When an O atom (neighbours Ga at 1.87 Å (which has 4 O), Zn at 1.96 Å (4 O), Zn at 2.04 Å (5 O), Zn at 2.08 Å (4 O)) in a-In–Ga–Zn–O with cation ratio In:Ga:Zn = 5:1:3 (defect-free, quenched sample 5, 1 eV broadening, energy scale calibrated to ZnO's measured peak) is calculated with r²SCAN with half a core hole (remark: not checked against measurements; a learned potential made the glass), the X-ray absorption cross-section σ at O K-edge peak 1 of 2 is 1.56 Mb and the O K-edge XAS intensity at the top of peak 2 of 2 (as a cross section) is 0.52 Mb.
We ran LAK with a full core hole on r²SCAN geometries on an O atom (neighbours Zn at 1.98 Å (which has 4 O), Zn at 2.00 Å (4 O), In at 2.16 Å (5 O), In at 2.20 Å (6 O)) in amorphous InGaZnO4 with a low mass density of 5.53 g cm⁻³ (defect-free, quenched sample 7, 1 eV broadening, energy scale calibrated to ZnO's measured peak) (remark: not checked against measurements; a learned potential made the glass) and found that its X-ray absorption cross-section σ at O K-edge peak 1 of 2 is 1.09 Mb and its O K-edge XAS intensity at the top of peak 2 of 2 (as a cross section) is 1.08 Mb.
When an O atom (neighbours In at 2.04 Å (which has 6 O), In at 2.07 Å (5 O), In at 2.12 Å (6 O); 2.58 Å from the defect) at an O vacancy (charge 0; the missing O was bonded to 3 In and 1 Ga; nearest metals Ga at 1.6 Å, In at 2.0 Å, In at 2.6 Å, In at 2.6 Å and In at 3.6 Å) in a-In–Ga–Zn–O with cation ratio In:Ga:Zn = 3:2:1 (1 eV broadening, energy scale calibrated to ZnO's measured peak) is calculated with LAK with a full core hole on r²SCAN geometries (remark: not checked against measurements; a learned potential made the glass), the X-ray absorption cross-section σ at O K-edge peak 1 of 2 is 0.97 Mb and the O K-edge XAS intensity at the top of peak 2 of 2 (as a cross section) is 0.84 Mb.
When an O atom (neighbours Ga at 1.87 Å (which has 4 O), Ga at 1.94 Å (6 O), Zn at 1.95 Å (4 O), Zn at 2.39 Å (5 O)) in a-In–Ga–Zn–O with cation ratio In:Ga:Zn = 1:4:1 (defect-free, quenched sample 8, 1 eV broadening, energy scale calibrated to ZnO's measured peak) is calculated with r²SCAN with half a core hole (remark: not checked against measurements; a learned potential made the glass), the X-ray absorption cross-section σ at O K-edge peak 1 of 3 is 0.87 Mb, the O K-edge XAS intensity at the top of peak 2 of 3 (as a cross section) is 1.29 Mb and the absolute height of the 3rd of 3 oxygen K-edge absorption peaks is 1.39 Mb.
We ran LAK with a full core hole on r²SCAN geometries on the mean spectrum of 8 random O atoms in a-In–Ga–Zn–O with cation ratio In:Ga:Zn = 1:3:6 (defect-free, quenched sample 7, 1 eV broadening, energy scale calibrated to ZnO's measured peak) (remark: not checked against measurements; a learned potential made the glass) and found that its σ_peak of the O K-edge absorption (single peak) is 0.89 Mb.
When an O atom (neighbours Ga at 1.88 Å (which has 4 O), Ga at 2.00 Å (6 O), In at 2.27 Å (6 O), In at 2.43 Å (6 O)) in amorphous In-Ga oxide (In:Ga = 1:1) (defect-free, quenched sample 6, 1 eV broadening, energy scale calibrated to ZnO's measured peak) is calculated with LAK with a full core hole on r²SCAN geometries (remark: not checked against measurements; a learned potential made the glass), the X-ray absorption cross-section σ at O K-edge peak 1 of 2 is 1.01 Mb and the O K-edge XAS intensity at the top of peak 2 of 2 (as a cross section) is 0.88 Mb.
When an O atom (of a hydroxyl; neighbours In at 2.15 Å (which has 6 O), In at 2.16 Å (5 O); H at 1.005 Å; 1.01 Å from the defect) at interstitial H (charge +1; as a hydroxyl; nearest metals Zn at 2.2 Å, In at 2.5 Å, In at 2.7 Å, Zn at 2.8 Å and Zn at 2.9 Å) in non-crystalline In-Zn oxide of metal composition In:Zn = 1:2 (1 eV broadening, energy scale calibrated to ZnO's measured peak) is calculated with r²SCAN with a full core hole (remark: not checked against measurements; a learned potential made the glass), the X-ray absorption cross-section σ at O K-edge peak 1 of 3 is 0.72 Mb, the O K-edge XAS intensity at the top of peak 2 of 3 (as a cross section) is 1.40 Mb and the absolute height of the 3rd of 3 oxygen K-edge absorption peaks is 0.36 Mb.
When an O atom (neighbours Zn at 1.92 Å (which has 4 O), Ga at 1.96 Å (5 O), Zn at 2.05 Å (4 O), Zn at 2.11 Å (4 O)) in non-crystalline Ga-Zn oxide of metal composition Ga:Zn = 1:5 (defect-free, quenched sample 6, 1 eV broadening, energy scale calibrated to ZnO's measured peak) is calculated with r²SCAN with a full core hole (remark: not checked against measurements; a learned potential made the glass), the X-ray absorption cross-section σ at O K-edge peak 1 of 4 is 1.03 Mb, the O K-edge XAS intensity at the top of peak 2 of 4 (as a cross section) is 0.80 Mb, the absolute height of the 3rd of 4 oxygen K-edge absorption peaks is 0.31 Mb and the O K-edge absorption cross section at the 4th of 4 peaks is 0.43 Mb.